| formula | symmetry | system | functional | mean distance from Cu to its 13 nearest neighbours [Å] |
|---|---|---|---|---|
| Zr2CuRh | Cmmm, no. 65 | 2 + 2 superlattice | DFT (PBEsol) | 2.948 |